First-principles data

## TaPt<sub>2</sub>Ni in Pmmn
EAM (force field) results
remark: without LO-TO splitting
ω<sub>max</sub>(Γ): 221 cm⁻¹

## Fe<sub>2</sub>Al<sub>3</sub> in I4/mmm
MEAM (force field) results
remark: without LO-TO splitting
ω<sub>max</sub>(Γ): 321 cm⁻¹

## Fe4Co3 in R-3m
MEAM (force field) results
remark: without LO-TO splitting
ω<sub>max</sub>(Γ): 292 cm⁻¹

## SrCaGe in P4/nmm
DFT (PBEsol) results
remark: without LO-TO splitting
ω<sub>max</sub>(Γ): 222 cm⁻¹

## SrSnS<sub>2</sub> in Pmn2<sub>1</sub>
DFT (PBEsol) results
remark: without LO-TO splitting
ω<sub>max</sub>(Γ): 235 cm⁻¹

## Ti<sub>4</sub>SiC<sub>2</sub>Sb in P-6m2
SevenNet-0 (machine-learned potential) results
remark: without LO-TO splitting
ω<sub>max</sub>(Γ): 520 cm⁻¹

## PdNiSn in P2<sub>1</sub>/m
PET-OMat-S (machine-learned potential) results
remark: without LO-TO splitting
ω<sub>max</sub>(Γ): 221 cm⁻¹

## PtAgBi6 in R-3
PET-MAD-S 1.6 (machine-learned potential) results
remark: doubtful: it relaxed to a cell whose proportions differ from the given one's by over 8%; without LO-TO splitting
ω<sub>max</sub>(Γ): 127 cm⁻¹

## Fe<sub>2</sub>Te in P-3m1
r2SCAN+rVV10 results
remark: doubtful; without LO-TO splitting
ω<sub>max</sub>(Γ): 262 cm⁻¹

## Ca2PdAu in P21/m
DFT (PBEsol) results
remark: without LO-TO splitting
ω<sub>max</sub>(Γ): 207 cm⁻¹

## Rh<sub>5</sub>Zn<sub>4</sub>Si in P4/mmm
SevenNet-0 (machine-learned potential) results
remark: without LO-TO splitting
ω<sub>max</sub>(Γ): 289 cm⁻¹

## Sr2Mn2SnO8 in C2/m
DFT (PBEsol) results
remark: without LO-TO splitting
ω<sub>max</sub>(Γ): 661 cm⁻¹

## TiSn2S2Se4 in C2/m
rVV10 results
remark: without LO-TO splitting
ω<sub>max</sub>(Γ): 281 cm⁻¹

## Sb<sub>2</sub>OS<sub>2</sub> in Cmc2<sub>1</sub>
WC results
remark: doubtful: it relaxed to a cell whose proportions differ from the given one's by over 8%; without LO-TO splitting
ω<sub>max</sub>(Γ): 443 cm⁻¹

## Co<sub>2</sub>AgAl<sub>4</sub> in R3m
EAM (force field) results
remark: doubtful: it relaxed to a cell whose proportions differ from the given one's by over 8%; without LO-TO splitting
ω<sub>max</sub>(Γ): 304 cm⁻¹

## Ag<sub>2</sub>HgGeSe<sub>2</sub>Te<sub>2</sub> in Fmm2
DFT (PBEsol) results
remark: without LO-TO splitting
ω<sub>max</sub>(Γ): 235 cm⁻¹